Simulation summary

Task: estimate the LDA result for Al1 Mg1 O4 Sc1 (R3m).
Answer: lattice constant a 3.213 Å, lattice constant c 24.61 Å, density 3.627 g/cm³, mean distance to the nearest neighbour 1.913 Å and mean distance from Al to its 5 nearest neighbours 1.852 Å